Simulation summary

When Cd2BeSe3 [P3m1] is calculated with LDA (remark: doubtful; without LO-TO splitting), the highest zone-center phonon is 533 cm⁻¹.
We ran PBEsol on orthorhombic Al$_2$PAs [Pmn2$_1$, no. 31] (remark: without LO-TO splitting) and found that its highest zone-center phonon is 426 cm⁻¹.
We ran r2SCAN on tetragonal B$_2$AsSb [P$\bar{4}$m2, no. 115] (+2% biaxial strain in the (001) plane) (remark: without LO-TO splitting) and found that its highest zone-center phonon is 656 cm⁻¹.
When cubic Ge$_5$C$_3$ [P$\bar{4}$3m, no. 215] is calculated with LDA (remark: without LO-TO splitting), the highest zone-center phonon is 626 cm⁻¹.
When TaMoSe2Te2 [P-6m2] is calculated with PBE+D3(BJ) (remark: without LO-TO splitting), the highest zone-center phonon is 328 cm⁻¹.
When cubic Sr$_2$TiSnO$_6$ [Fm$\bar{3}$m, no. 225] is calculated with PET-OMat-S (machine-learned potential) (remark: without LO-TO splitting), the highest zone-center phonon is 794 cm⁻¹.
When tetragonal La$_3$ScAl$_2$O$_9$ [P4/mmm, no. 123] is calculated with PET-OMat-S (machine-learned potential) (remark: without LO-TO splitting), the highest zone-center phonon is 748 cm⁻¹.
When orthorhombic MoRe$_3$ [Pmm2, no. 25] is calculated with MACE-MPA-0 (machine-learned potential) (remark: without LO-TO splitting), the highest zone-center phonon is 140 cm⁻¹.